DFT results

RhCuO2 (R-3m), lattice fixed to that of CuGaO2 | PBEsol | average nearest-neighbor distance at the 6-coordinate Rh site: 2.008 Å
RhAs2 (P21/c) | r²SCAN | average nearest-neighbor distance at the 6-coordinate Rh site: 2.468 Å